Relaxed structures from a DFT study of Cu on Nb's site at the 1/2⟨111⟩ screw dislocation in Nb (Im-3m)

They can include metastable forms and reference structures, such as a clean host or a free molecule. Learned potentials proposed many of the starting structures, and made any amorphous part.

The defect in the dipole's cell (CuNb404), relaxed in PBEsol with the first 222 atoms held:
405
Lattice="20.0833 -20.8592 1.4861 20.0833 20.8592 -1.4861 0 0 8.5031" pbc="T T T"
Nb 20.99 17.399 -1.175
Nb 11.526 10.426 -0.655
Nb 15.645 8.146 -0.403
Nb 15.648 12.7 -0.422
Nb 19.699 5.807 -0.261
Nb 19.711 10.424 -0.332
Nb 19.703 15.042 -0.294
Nb 15.62 3.591 -0.241
Nb 19.57 1.177 -0.067
Nb 6.013 5.881 -0.106
Nb 19.572 19.676 -0.13
Nb 15.473 -1.025 0.122
Nb 10.142 3.651 0.221
Nb 10.147 8.156 0.206
Nb 27.484 -3.616 0.392
Nb 4.822 -1.022 0.353
Nb 14.277 5.873 0.534
Nb 14.278 10.423 0.451
Nb 18.362 8.129 0.621
Nb 18.365 12.718 0.604
Nb 22.359 15.099 0.624
Nb 8.775 1.329 0.714
Nb 4.669 3.598 0.686
Nb 18.322 17.317 0.713
Nb 31.622 -5.887 0.841
Nb 18.316 3.533 0.764
Nb 22.243 1.089 0.862
Nb 14.212 1.311 0.86
Nb 18.139 -1.093 1.017
Nb 8.76 5.883 1.038
Nb 22.065 -3.538 1.114
Nb 35.714 -3.602 1.193
Nb 3.562 -3.392 1.203
Nb 7.447 -1.036 1.178
Nb 22.019 -8.134 1.258
Nb 26.105 -5.878 1.344
Nb 12.903 8.155 1.34
Nb 12.908 12.694 1.323
Nb 26.103 -10.428 1.428
Nb 3.401 1.272 1.47
Nb 12.898 3.611 1.486
Nb 17.011 10.423 1.508
Nb 17.003 5.857 1.586
Nb 21.047 12.747 1.558
Nb 17.01 14.989 1.551
Nb 30.235 -8.16 1.673
Nb 30.24 -3.655 1.658
Nb 10.145 -1.034 1.655
Nb 20.987 3.453 1.705
Nb 20.99 17.399 1.659
Nb 16.892 1.268 1.823
Nb 7.389 3.617 1.793
Nb 20.811 -1.182 1.946
Nb 20.809 -19.681 2.008
Nb 34.369 -5.885 1.985
Nb 20.682 -5.812 2.14
Nb 24.762 -3.595 2.12
Nb 12.847 -1.041 2.131
Nb 11.53 5.879 2.225
Nb 11.526 10.426 2.18
Nb 24.733 -12.705 2.3
Nb 24.736 -8.151 2.282
Nb 2.158 -1.094 2.29
Nb 6.077 1.315 2.434
Nb 15.645 8.146 2.431
Nb 15.648 12.7 2.413
Nb 28.855 -10.43 2.534
Nb 28.852 -5.884 2.488
Nb 19.711 10.424 2.502
Nb 19.703 15.042 2.541
Nb 11.511 1.324 2.578
Nb 15.62 3.591 2.593
Nb 19.699 5.807 2.573
Nb 6.013 5.881 2.729
Nb 19.572 19.676 2.705
Nb 19.57 1.177 2.767
Nb 32.993 -3.622 2.92
Nb 23.49 -1.273 2.89
Nb 19.394 -3.457 3.008
Nb 15.473 -1.025 2.956
Nb 10.147 8.156 3.04
Nb 23.378 -5.862 3.127
Nb 10.142 3.651 3.055
Nb 23.371 -14.994 3.162
Nb 23.37 -10.428 3.205
Nb 27.484 -3.616 3.227
Nb 4.822 -1.022 3.187
Nb 14.278 10.423 3.285
Nb 27.473 -12.699 3.39
Nb 27.478 -8.159 3.373
Nb 14.277 5.873 3.369
Nb 18.365 12.718 3.439
Nb 8.775 1.329 3.548
Nb 4.669 3.598 3.52
Nb 18.362 8.129 3.456
Nb 22.359 15.099 3.459
Nb 18.322 17.317 3.547
Nb 18.316 3.533 3.599
Nb 31.622 -5.887 3.676
Nb 22.243 1.089 3.696
Nb 14.212 1.311 3.694
Nb 22.065 -3.538 3.949
Nb 18.139 -1.093 3.851
Nb 8.76 5.883 3.872
Nb 22.059 -17.322 4
Nb 35.714 -3.602 4.027
Nb 3.562 -3.392 4.038
Nb 7.447 -1.036 4.012
Nb 22.019 -8.134 4.092
Nb 26.105 -5.878 4.179
Nb 12.903 8.155 4.175
Nb 12.908 12.694 4.157
Nb 26.103 -10.428 4.262
Nb 3.401 1.272 4.305
Nb 12.898 3.611 4.321
Nb 17.011 10.423 4.342
Nb 17.003 5.857 4.421
Nb 21.047 12.747 4.392
Nb 17.01 14.989 4.386
Nb 30.235 -8.16 4.508
Nb 30.24 -3.655 4.492
Nb 10.145 -1.034 4.489
Nb 20.987 3.453 4.539
Nb 20.99 17.399 4.494
Nb 7.389 3.617 4.627
Nb 16.892 1.268 4.657
Nb 20.809 -19.681 4.843
Nb 34.369 -5.885 4.819
Nb 20.811 -1.182 4.78
Nb 20.682 -5.812 4.975
Nb 24.762 -3.596 4.954
Nb 12.847 -1.041 4.966
Nb 11.526 10.426 5.014
Nb 24.733 -12.705 5.135
Nb 24.736 -8.151 5.116
Nb 2.158 -1.094 5.124
Nb 11.53 5.879 5.059
Nb 15.648 12.7 5.247
Nb 28.852 -5.884 5.322
Nb 6.077 1.315 5.268
Nb 15.645 8.146 5.265
Nb 19.711 10.424 5.336
Nb 28.855 -10.43 5.368
Nb 11.511 1.324 5.412
Nb 15.62 3.591 5.428
Nb 19.699 5.807 5.407
Nb 19.703 15.042 5.375
Nb 19.572 19.676 5.539
Nb 19.57 1.177 5.602
Nb 6.013 5.881 5.563
Nb 23.49 -1.273 5.725
Nb 32.993 -3.622 5.755
Nb 19.394 -3.457 5.843
Nb 15.473 -1.025 5.79
Nb 10.142 3.651 5.89
Nb 10.147 8.156 5.874
Nb 23.371 -14.994 5.996
Nb 23.37 -10.427 6.039
Nb 23.378 -5.862 5.961
Nb 4.822 -1.022 6.022
Nb 27.484 -3.616 6.061
Nb 14.278 10.423 6.12
Nb 27.473 -12.699 6.225
Nb 27.478 -8.159 6.207
Nb 14.277 5.873 6.203
Nb 18.362 8.129 6.29
Nb 18.365 12.718 6.273
Nb 22.359 15.099 6.293
Nb 8.775 1.329 6.382
Nb 18.316 3.533 6.433
Nb 4.669 3.598 6.355
Nb 18.322 17.317 6.382
Nb 31.622 -5.887 6.51
Nb 22.243 1.089 6.53
Nb 14.212 1.311 6.529
Nb 18.139 -1.093 6.686
Nb 8.76 5.883 6.706
Nb 22.059 -17.322 6.834
Nb 22.065 -3.538 6.783
Nb 7.447 -1.036 6.847
Nb 22.019 -8.134 6.926
Nb 35.714 -3.602 6.861
Nb 3.562 -3.392 6.872
Nb 26.105 -5.878 7.013
Nb 12.903 8.155 7.009
Nb 12.908 12.694 6.991
Nb 26.103 -10.428 7.097
Nb 3.401 1.272 7.139
Nb 12.898 3.611 7.155
Nb 17.011 10.423 7.177
Nb 21.047 12.747 7.226
Nb 17.01 14.989 7.22
Nb 30.235 -8.16 7.342
Nb 30.24 -3.655 7.327
Nb 10.145 -1.034 7.324
Nb 17.003 5.857 7.255
Nb 20.987 3.453 7.373
Nb 16.892 1.268 7.491
Nb 7.389 3.617 7.461
Nb 20.811 -1.182 7.614
Nb 20.809 -19.681 7.677
Nb 34.369 -5.885 7.653
Nb 20.682 -5.812 7.809
Nb 24.762 -3.595 7.789
Nb 12.847 -1.041 7.8
Nb 11.53 5.879 7.894
Nb 24.733 -12.705 7.969
Nb 24.736 -8.151 7.951
Nb 2.158 -1.094 7.958
Nb 6.077 1.315 8.103
Nb 28.855 -10.43 8.202
Nb 28.852 -5.884 8.157
Nb 11.511 1.324 8.247
Nb 32.993 -3.622 8.589
Nb 23.49 -1.273 8.559
Nb 19.394 -3.457 8.677
Nb 23.371 -14.994 8.831
Nb 23.378 -5.862 8.795
Nb 23.37 -10.427 8.874
Nb 27.478 -8.159 9.042
Nb 27.473 -12.699 9.059
Nb 22.059 -17.322 9.669
Nb 27.625 10.417 -0.601
Nb 23.683 8.081 -0.381
Nb 23.692 12.773 -0.398
Nb 34.165 3.397 -0.15
Nb 30.242 1.045 0.225
Nb 30.239 5.772 0.195
Nb 36.977 -1.273 0.409
Nb 26.318 8.073 0.419
Nb 26.316 12.778 0.422
Nb 11.458 -8.114 0.645
Nb 11.462 -3.393 0.558
Nb 26.299 3.373 0.579
Nb 22.372 10.428 0.582
Nb 32.933 1.053 0.705
Nb 36.815 3.395 0.683
Nb 22.357 5.751 0.65
Nb 7.542 -5.734 0.914
Nb 26.172 -1.313 1.018
Nb 32.837 5.762 0.951
Nb 18.021 -5.76 1.225
Nb 31.607 -1.324 1.169
Nb 28.918 8.079 1.223
Nb 18.024 -15.103 1.264
Nb 22.018 -12.723 1.279
Nb 18.01 -10.429 1.302
Nb 14.085 -3.377 1.294
Nb 28.918 3.386 1.324
Nb 14.059 -8.106 1.435
Nb 25.004 10.426 1.429
Nb 14.082 -12.786 1.464
Nb 35.554 1.028 1.528
Nb 24.995 5.724 1.493
Nb 24.995 15.131 1.474
Nb 21.047 8.103 1.571
Nb 10.158 -10.476 1.669
Nb 10.15 -5.753 1.672
Nb 24.913 1.023 1.755
Nb 31.547 3.421 1.938
Nb 6.209 -3.373 2.032
Nb 31.538 8.08 1.968
Nb 16.734 -3.395 2.119
Nb 28.875 -1.323 2.131
Nb 20.68 -15.048 2.176
Nb 20.672 -10.428 2.215
Nb 27.63 10.418 2.228
Nb 16.709 -12.775 2.29
Nb 16.686 -8.092 2.265
Nb 34.302 -1.313 2.28
Nb 27.63 5.733 2.28
Nb 12.76 -5.745 2.421
Nb 38.22 1.092 2.425
Nb 23.69 8.081 2.447
Nb 23.694 12.775 2.436
Nb 12.756 -10.468 2.46
Nb 27.543 1.041 2.578
Nb 23.649 3.386 2.589
Nb 8.839 -8.089 2.709
Nb 34.172 3.378 2.692
Nb 8.833 -3.388 2.769
Nb 30.241 5.762 3.049
Nb 19.39 -17.403 3.06
Nb 19.334 -8.108 3.146
Nb 30.244 1.049 3.057
Nb 15.379 -15.117 3.244
Nb 19.332 -12.752 3.164
Nb 15.384 -5.735 3.212
Nb 36.978 -1.274 3.242
Nb 15.369 -10.447 3.28
Nb 26.297 8.072 3.271
Nb 26.318 12.772 3.261
Nb 11.461 -3.394 3.394
Nb 26.303 3.378 3.416
Nb 22.371 10.427 3.414
Nb 11.45 -8.123 3.468
Nb 32.931 1.052 3.539
Nb 36.813 3.398 3.514
Nb 22.355 5.752 3.482
Nb 7.54 -5.734 3.752
Nb 32.84 5.751 3.794
Nb 26.172 -1.313 3.852
Nb 31.607 -1.322 4.004
Nb 18.025 -15.105 4.101
Nb 22.018 -12.723 4.111
Nb 18.012 -10.427 4.139
Nb 18.021 -5.76 4.06
Nb 14.086 -3.377 4.127
Nb 28.925 3.393 4.149
Nb 28.942 8.081 4.062
Nb 14.054 -12.786 4.297
Nb 14.069 -8.084 4.28
Nb 24.987 5.719 4.326
Nb 24.998 10.43 4.262
Nb 24.996 15.129 4.309
Nb 35.555 1.025 4.363
Nb 21.042 8.103 4.405
Nb 10.157 -10.459 4.522
Nb 10.152 -5.754 4.504
Nb 24.913 1.024 4.589
Nb 31.558 3.419 4.791
Nb 6.209 -3.371 4.865
Nb 31.542 8.08 4.88
Nb 20.68 -15.048 5.013
Nb 16.735 -3.392 4.953
Nb 28.874 -1.32 4.964
Nb 16.703 -12.775 5.116
Nb 20.672 -10.428 5.052
Nb 16.685 -8.095 5.096
Nb 34.301 -1.315 5.114
Nb 27.63 5.742 5.124
Nb 27.629 10.41 5.073
Nb 12.757 -10.46 5.302
Nb 12.758 -5.742 5.256
Nb 38.22 1.09 5.26
Nb 23.692 8.081 5.282
Nb 23.693 12.771 5.27
Nb 27.542 1.047 5.413
Nb 23.647 3.388 5.423
Nb 8.844 -8.093 5.534
Nb 34.18 3.373 5.518
Nb 8.834 -3.389 5.604
Nb 19.388 -17.405 5.893
Nb 30.238 1.049 5.892
Nb 30.243 5.774 5.893
Nb 19.332 -12.752 6
Nb 19.333 -8.106 5.979
Nb 15.385 -5.732 6.046
Nb 15.379 -15.124 6.091
Nb 15.366 -10.441 6.126
Nb 36.977 -1.274 6.076
Nb 26.292 8.071 6.098
Nb 26.317 12.776 6.092
Nb 11.463 -3.394 6.227
Nb 26.3 3.375 6.248
Nb 11.464 -8.123 6.324
Nb 22.356 5.752 6.319
Nb 22.371 10.427 6.251
Nb 32.932 1.045 6.371
Nb 36.817 3.392 6.351
Nb 7.541 -5.735 6.586
Nb 32.843 5.759 6.646
Nb 26.173 -1.312 6.685
Nb 31.605 -1.324 6.837
Nb 18.021 -15.102 6.933
Nb 22.013 -12.723 6.945
Nb 18.021 -5.758 6.895
Nb 28.916 8.083 6.896
Nb 18.006 -10.431 6.972
Nb 14.087 -3.376 6.962
Nb 28.933 3.412 6.989
Nb 14.071 -12.786 7.14
Nb 14.075 -8.079 7.105
Nb 25.001 10.427 7.099
Nb 24.996 15.129 7.143
Nb 35.554 1.025 7.2
Nb 24.99 5.721 7.163
Nb 21.042 8.103 7.237
Nb 10.149 -5.757 7.34
Nb 10.159 -10.469 7.362
Nb 24.912 1.024 7.425
Nb 31.552 3.407 7.616
Nb 6.21 -3.374 7.699
Cu 31.548 8.072 7.673
Nb 20.679 -15.049 7.845
Nb 16.735 -3.394 7.787
Nb 28.874 -1.322 7.799
Nb 20.67 -10.427 7.884
Nb 16.687 -8.089 7.933
Nb 34.301 -1.314 7.95
Nb 16.68 -12.776 7.967
Nb 27.627 5.734 7.952
Nb 12.76 -5.741 8.089
Nb 38.221 1.091 8.093
Nb 12.758 -10.47 8.155
Nb 27.543 1.045 8.243
Nb 23.647 3.387 8.259
Nb 8.855 -8.114 8.379
Nb 8.835 -3.389 8.437
Nb 19.39 -17.404 8.727
Nb 19.339 -12.752 8.827
Nb 19.335 -8.107 8.813
Nb 15.384 -15.124 8.921
Nb 15.384 -5.734 8.885
Nb 15.372 -10.441 8.956

The defect in the dipole's cell (CuNb404), relaxed in PBEsol with the first 222 atoms held:
405
Lattice="20.0833 -20.8592 1.4861 20.0833 20.8592 -1.4861 0 0 8.5031" pbc="T T T"
Nb 20.99 17.399 -1.175
Nb 11.526 10.426 -0.655
Nb 15.645 8.146 -0.403
Nb 23.69 12.772 -0.394
Nb 19.699 5.807 -0.261
Nb 19.711 10.424 -0.332
Nb 19.703 15.042 -0.294
Nb 15.62 3.591 -0.241
Nb 6.013 5.881 -0.106
Nb 15.473 -1.025 0.122
Nb 10.142 3.651 0.221
Nb 10.147 8.156 0.206
Nb 4.822 -1.022 0.353
Nb 26.31 12.783 0.428
Nb 14.277 5.873 0.534
Nb 14.278 10.423 0.451
Nb 11.457 -8.085 0.644
Nb 11.462 -3.385 0.558
Nb 18.362 8.129 0.621
Nb 22.372 10.425 0.586
Nb 18.365 12.718 0.604
Nb 22.359 15.099 0.624
Nb 8.775 1.329 0.714
Nb 4.669 3.598 0.686
Nb 18.316 3.533 0.764
Nb 7.535 -5.726 0.917
Nb 14.212 1.311 0.86
Nb 18.139 -1.093 1.017
Nb 8.76 5.883 1.038
Nb 18.024 -5.757 1.225
Nb 3.562 -3.392 1.203
Nb 7.447 -1.036 1.178
Nb 22.016 -12.722 1.275
Nb 18.009 -10.43 1.293
Nb 22.019 -8.134 1.258
Nb 14.088 -3.372 1.294
Nb 12.903 8.155 1.34
Nb 26.103 -10.428 1.428
Nb 14.072 -8.076 1.438
Nb 3.401 1.272 1.47
Nb 12.898 3.611 1.486
Nb 17.011 10.423 1.508
Nb 24.991 15.132 1.475
Nb 17.003 5.857 1.586
Nb 21.045 8.102 1.573
Nb 21.047 12.747 1.558
Nb 10.148 -5.739 1.67
Nb 10.145 -1.034 1.655
Nb 20.99 17.399 1.659
Nb 16.892 1.268 1.823
Nb 7.389 3.617 1.793
Nb 6.207 -3.37 2.03
Nb 20.682 -5.812 2.14
Nb 16.736 -3.391 2.119
Nb 12.847 -1.041 2.131
Nb 20.678 -15.047 2.173
Nb 20.67 -10.429 2.211
Nb 11.53 5.879 2.225
Nb 11.526 10.426 2.18
Nb 24.733 -12.705 2.3
Nb 16.692 -8.084 2.259
Nb 2.158 -1.094 2.29
Nb 12.761 -5.727 2.421
Nb 6.077 1.315 2.434
Nb 15.645 8.146 2.431
Nb 23.69 12.772 2.44
Nb 28.855 -10.43 2.534
Nb 19.711 10.424 2.502
Nb 19.703 15.042 2.541
Nb 11.511 1.324 2.578
Nb 15.62 3.591 2.593
Nb 19.699 5.807 2.573
Nb 8.84 -8.084 2.707
Nb 6.013 5.881 2.729
Nb 8.831 -3.384 2.768
Nb 19.394 -3.457 3.008
Nb 15.473 -1.025 2.956
Nb 10.147 8.156 3.04
Nb 19.336 -8.107 3.14
Nb 10.142 3.651 3.055
Nb 23.371 -14.994 3.162
Nb 19.334 -12.752 3.156
Nb 23.37 -10.428 3.205
Nb 15.388 -5.726 3.211
Nb 4.822 -1.022 3.187
Nb 14.278 10.423 3.285
Nb 26.31 12.783 3.262
Nb 27.473 -12.699 3.39
Nb 11.462 -3.385 3.392
Nb 14.277 5.873 3.369
Nb 22.372 10.425 3.42
Nb 18.365 12.718 3.439
Nb 11.457 -8.085 3.478
Nb 8.775 1.329 3.548
Nb 4.669 3.598 3.52
Nb 18.362 8.129 3.456
Nb 22.359 15.099 3.459
Nb 18.316 3.533 3.599
Nb 14.212 1.311 3.694
Nb 7.535 -5.726 3.752
Nb 18.139 -1.093 3.851
Nb 8.76 5.883 3.872
Nb 22.059 -17.322 4
Nb 3.562 -3.392 4.038
Nb 7.447 -1.036 4.012
Nb 22.016 -12.722 4.109
Nb 18.009 -10.43 4.128
Nb 22.019 -8.134 4.092
Nb 18.024 -5.757 4.059
Nb 14.088 -3.372 4.128
Nb 12.903 8.155 4.175
Nb 26.103 -10.428 4.262
Nb 14.072 -8.076 4.272
Nb 3.401 1.272 4.305
Nb 12.898 3.611 4.321
Nb 17.011 10.423 4.342
Nb 24.991 15.132 4.309
Nb 17.003 5.857 4.421
Nb 21.044 8.102 4.407
Nb 21.047 12.747 4.392
Nb 10.148 -5.739 4.504
Nb 10.145 -1.034 4.489
Nb 20.99 17.399 4.494
Nb 7.389 3.617 4.627
Nb 16.892 1.268 4.657
Nb 6.207 -3.37 4.864
Nb 20.678 -15.047 5.007
Nb 20.67 -10.429 5.046
Nb 20.682 -5.812 4.975
Nb 16.736 -3.391 4.953
Nb 12.847 -1.041 4.966
Nb 11.526 10.426 5.014
Nb 24.733 -12.705 5.135
Nb 16.692 -8.084 5.093
Nb 2.158 -1.094 5.124
Nb 11.53 5.879 5.059
Nb 12.761 -5.727 5.255
Nb 6.077 1.315 5.268
Nb 15.645 8.146 5.265
Nb 19.711 10.424 5.336
Nb 23.69 12.772 5.275
Nb 28.855 -10.43 5.368
Nb 11.511 1.324 5.412
Nb 15.62 3.591 5.428
Nb 19.699 5.807 5.407
Nb 19.703 15.042 5.375
Nb 8.84 -8.084 5.541
Nb 8.831 -3.384 5.602
Nb 6.013 5.881 5.563
Nb 19.394 -3.457 5.843
Nb 15.473 -1.025 5.79
Nb 10.142 3.651 5.89
Nb 10.147 8.156 5.874
Nb 23.371 -14.994 5.996
Nb 19.334 -12.752 5.99
Nb 23.37 -10.427 6.039
Nb 19.336 -8.107 5.975
Nb 15.388 -5.726 6.045
Nb 4.822 -1.022 6.022
Nb 14.278 10.423 6.12
Nb 26.31 12.783 6.096
Nb 27.473 -12.699 6.225
Nb 11.462 -3.385 6.226
Nb 14.277 5.873 6.203
Nb 11.457 -8.085 6.313
Nb 18.362 8.129 6.29
Nb 22.372 10.425 6.254
Nb 18.365 12.718 6.273
Nb 22.359 15.099 6.293
Nb 8.775 1.329 6.382
Nb 18.316 3.533 6.433
Nb 4.669 3.598 6.355
Nb 14.212 1.311 6.529
Nb 7.535 -5.726 6.586
Nb 18.139 -1.093 6.686
Nb 8.76 5.883 6.706
Nb 22.059 -17.322 6.834
Nb 7.447 -1.036 6.847
Nb 22.016 -12.722 6.943
Nb 22.019 -8.134 6.926
Nb 18.024 -5.757 6.894
Nb 3.562 -3.392 6.872
Nb 18.009 -10.43 6.962
Nb 14.088 -3.372 6.962
Nb 12.903 8.155 7.009
Nb 26.103 -10.428 7.097
Nb 14.072 -8.075 7.106
Nb 3.401 1.272 7.139
Nb 24.991 15.132 7.143
Nb 12.898 3.611 7.155
Nb 21.045 8.102 7.242
Nb 17.011 10.423 7.177
Nb 21.047 12.747 7.226
Nb 10.148 -5.739 7.339
Nb 10.145 -1.034 7.324
Nb 17.003 5.857 7.255
Nb 16.892 1.268 7.491
Nb 7.389 3.617 7.461
Nb 6.207 -3.37 7.699
Nb 20.678 -15.047 7.841
Nb 20.682 -5.812 7.809
Nb 16.736 -3.391 7.787
Nb 12.847 -1.041 7.8
Nb 20.67 -10.429 7.88
Nb 16.692 -8.084 7.927
Nb 11.53 5.879 7.894
Nb 24.733 -12.705 7.969
Nb 2.158 -1.094 7.958
Nb 12.761 -5.727 8.089
Nb 6.077 1.315 8.103
Nb 28.855 -10.43 8.202
Nb 11.511 1.324 8.247
Nb 8.84 -8.084 8.375
Nb 8.831 -3.384 8.437
Nb 19.394 -3.457 8.677
Nb 23.371 -14.994 8.831
Nb 19.334 -12.752 8.824
Nb 19.336 -8.107 8.809
Nb 23.37 -10.427 8.874
Nb 15.388 -5.726 8.88
Nb 27.473 -12.699 9.059
Nb 22.059 -17.322 9.669
Nb 27.621 10.421 -0.59
Nb 23.695 8.075 -0.375
Nb 15.645 12.704 -0.426
Nb 34.171 3.341 -0.179
Nb 23.646 3.385 -0.223
Nb 19.568 1.177 -0.064
Nb 19.573 19.674 -0.133
Cu 30.243 1.116 0.211
Nb 30.235 5.708 0.207
Nb 27.507 -3.583 0.396
Nb 36.977 -1.28 0.399
Nb 26.318 8.063 0.444
Nb 32.905 1.024 0.605
Nb 26.299 3.342 0.614
Nb 36.821 3.385 0.659
Nb 22.36 5.752 0.659
Nb 18.316 17.319 0.709
Nb 31.614 -5.863 0.834
Nb 22.24 1.086 0.878
Nb 32.828 5.688 0.939
Nb 26.184 -1.306 1.034
Nb 22.072 -3.54 1.12
Nb 18.021 -15.104 1.25
Nb 35.695 -3.594 1.186
Nb 31.574 -1.238 1.154
Nb 28.927 8.067 1.237
Nb 28.919 3.34 1.337
Nb 12.904 12.702 1.317
Nb 14.065 -12.797 1.448
Nb 26.113 -5.872 1.351
Nb 25.004 10.424 1.44
Nb 35.576 1.017 1.504
Nb 24.999 5.716 1.512
Nb 17.004 14.994 1.546
Nb 10.15 -10.441 1.682
Nb 30.234 -8.149 1.673
Nb 30.258 -3.606 1.661
Nb 20.986 3.454 1.71
Nb 24.893 1.019 1.775
Nb 20.812 -1.187 1.95
Nb 31.535 3.336 1.922
Nb 20.812 -19.682 2.006
Nb 34.36 -5.876 1.973
Nb 31.538 8.061 2.003
Nb 24.777 -3.593 2.127
Nb 28.863 -1.307 2.156
Nb 34.277 -1.297 2.245
Nb 27.618 10.423 2.243
Nb 16.686 -12.782 2.268
Nb 24.741 -8.148 2.286
Nb 27.613 5.718 2.312
Nb 38.226 1.087 2.414
Nb 15.646 12.703 2.408
Nb 12.761 -10.438 2.469
Nb 28.855 -5.868 2.492
Nb 23.692 8.079 2.458
Nb 34.165 3.347 2.649
Nb 23.639 3.388 2.61
Nb 27.463 1.028 2.682
Nb 19.577 19.672 2.701
Nb 19.571 1.176 2.771
Nb 32.986 -3.608 2.912
Nb 23.49 -1.274 2.904
Nb 19.395 -17.404 3.048
Nb 30.204 1.031 2.969
Nb 30.222 5.699 3.033
Nb 23.384 -5.862 3.131
Nb 15.378 -15.151 3.222
Nb 27.492 -3.607 3.246
Nb 36.979 -1.278 3.228
Nb 15.376 -10.437 3.273
Nb 26.314 8.064 3.284
Nb 27.484 -8.154 3.377
Nb 32.914 1.024 3.454
Nb 26.284 3.368 3.454
Nb 36.828 3.387 3.495
Nb 22.359 5.754 3.494
Nb 18.314 17.318 3.543
Nb 31.617 -5.871 3.669
Nb 22.234 1.086 3.713
Nb 32.84 5.71 3.783
Nb 26.166 -1.312 3.881
Nb 35.701 -3.595 4.016
Nb 22.073 -3.538 3.954
Nb 31.594 -1.293 3.992
Nb 18.02 -15.107 4.082
Nb 28.93 8.066 4.072
Nb 26.111 -5.874 4.186
Nb 28.924 3.35 4.171
Nb 12.903 12.7 4.152
Nb 14.065 -12.8 4.276
Nb 35.576 1.018 4.324
Nb 25.004 10.423 4.275
Nb 24.998 5.711 4.353
Nb 17.004 14.99 4.382
Nb 10.148 -10.441 4.517
Nb 30.235 -8.155 4.507
Nb 30.239 -3.63 4.493
Nb 20.982 3.454 4.545
Nb 24.891 1.022 4.629
Nb 20.813 -19.682 4.838
Nb 34.362 -5.881 4.812
Nb 20.806 -1.187 4.784
Nb 31.548 3.35 4.758
Nb 31.537 8.064 4.837
Nb 24.772 -3.588 4.966
Nb 28.882 -1.288 4.976
Nb 16.687 -12.781 5.101
Nb 24.739 -8.148 5.121
Nb 34.307 -1.315 5.088
Nb 27.628 5.711 5.137
Nb 27.621 10.42 5.08
Nb 38.231 1.087 5.242
Nb 15.644 12.703 5.244
Nb 12.762 -10.439 5.301
Nb 28.856 -5.867 5.33
Nb 23.694 8.076 5.296
Nb 23.638 3.386 5.445
Nb 27.552 1.028 5.501
Nb 34.185 3.366 5.482
Nb 19.571 19.671 5.536
Nb 19.566 1.177 5.607
Nb 32.984 -3.612 5.737
Nb 23.491 -1.274 5.741
Nb 19.398 -17.403 5.883
Nb 30.247 5.699 5.885
Nb 23.385 -5.858 5.967
Nb 30.272 1.031 5.96
Nb 15.385 -15.147 6.056
Nb 15.377 -10.434 6.106
Nb 27.489 -3.603 6.069
Nb 36.98 -1.277 6.064
Nb 26.318 8.059 6.119
Nb 27.482 -8.153 6.212
Nb 33.005 1.026 6.272
Nb 26.305 3.35 6.287
Nb 36.827 3.389 6.329
Nb 22.361 5.749 6.329
Nb 18.315 17.315 6.378
Nb 31.618 -5.87 6.506
Nb 22.24 1.087 6.542
Nb 32.855 5.718 6.608
Nb 26.196 -1.294 6.725
Nb 22.072 -3.537 6.788
Nb 31.61 -1.305 6.816
Nb 18.022 -15.103 6.918
Nb 35.697 -3.599 6.855
Nb 28.929 8.062 6.906
Nb 26.113 -5.869 7.025
Nb 28.938 3.337 7.007
Nb 12.903 12.704 6.987
Nb 14.068 -12.795 7.111
Nb 25.006 10.421 7.109
Nb 35.574 1.016 7.179
Nb 25.006 5.708 7.187
Nb 17.005 14.993 7.214
Nb 10.151 -10.441 7.35
Nb 30.235 -8.148 7.342
Nb 30.22 -3.605 7.324
Nb 24.893 1.02 7.45
Nb 20.985 3.452 7.38
Nb 34.36 -5.878 7.647
Nb 20.811 -1.184 7.618
Nb 31.553 3.341 7.594
Nb 20.808 -19.683 7.675
Nb 31.54 8.066 7.671
Nb 24.779 -3.588 7.796
Nb 28.901 -1.235 7.816
Nb 16.689 -12.778 7.938
Nb 34.289 -1.31 7.934
Nb 24.74 -8.148 7.955
Nb 27.64 5.689 7.983
Nb 12.764 -10.436 8.138
Nb 38.226 1.086 8.077
Nb 28.858 -5.86 8.164
Nb 27.57 1.027 8.35
Nb 32.968 -3.586 8.585
Nb 23.492 -1.277 8.569
Nb 19.395 -17.402 8.717
Nb 23.383 -5.86 8.802
Nb 15.385 -15.143 8.896
Nb 15.378 -10.434 8.941
Nb 27.483 -8.151 9.045
